Calculated properties

When K2TaNbO6 [Imm2] (+2% biaxial strain in the (010) plane) is calculated with HSE06, the computed band gap is 3.75 eV. As measured, unstrained KTa0.5Nb0.5O3 (alloy) has a band gap of 3.6 eV.

We ran HSE06 on SrCaS2 [R-3m] and found that its computed band gap is 3.42 eV.

When F2 Hg1 [Pnma] (+1% uniaxial strain parallel to [100]) is calculated with DD-r2SCANH, the computed band gap is 4.13 eV.

We ran HISS on Fe1 Os1 Ta1 Zn1 [Imm2] and found that its computed band gap is 0.00 eV.